r2SCAN predicts that MoTc₂Si (P4/mmm) (spin-orbit: if heavy) has an α²F-weighted log-average phonon energy from r2SCAN, including any correction for SOC of 18.1 meV, a r2SCAN London penetration depth λL in the clean limit, including any SOC correction of 47 nm, a ξ_clean (r²SCAN, incl. spin-orbit coupling correction, if any) of 51 nm, a relative spread of the superconducting gap over the Fermi surface (r2SCAN, with any SOC correction) of 40 % and a product λ⟨ω²⟩ of EPC constant and mean square phonon frequency in r2SCAN, with any SOC correction of 344 meV².
r2SCAN gives La6MgIn (Fm-3m) (spin-orbit: if heavy) an α²F-weighted log-average phonon energy from r2SCAN, including any correction for SOC of 5.2 meV, a r2SCAN London penetration depth λL in the clean limit, including any SOC correction of 95 nm, a ξ_clean (r²SCAN, incl. spin-orbit coupling correction, if any) of 16 nm, a relative spread of the superconducting gap over the Fermi surface (r2SCAN, with any SOC correction) of 20 % and a product λ⟨ω²⟩ of EPC constant and mean square phonon frequency in r2SCAN, with any SOC correction of 74 meV².
r2SCAN gives RhGe (Pnma) (spin-orbit: if heavy) an α²F-weighted log-average phonon energy from r2SCAN, including any correction for SOC of 11.1 meV, a r2SCAN London penetration depth λL in the clean limit, including any SOC correction of 60 nm, a ξ_clean (r²SCAN, incl. spin-orbit coupling correction, if any) of 190 nm, a relative spread of the superconducting gap over the Fermi surface (r2SCAN, with any SOC correction) of 69 % and a product λ⟨ω²⟩ of EPC constant and mean square phonon frequency in r2SCAN, with any SOC correction of 150 meV².
r2SCAN predicts that TiGe (Cmcm) (spin-orbit: if heavy) has an α²F-weighted log-average phonon energy from r2SCAN, including any correction for SOC of 19.6 meV and a product λ⟨ω²⟩ of EPC constant and mean square phonon frequency in r2SCAN, with any SOC correction of 177 meV².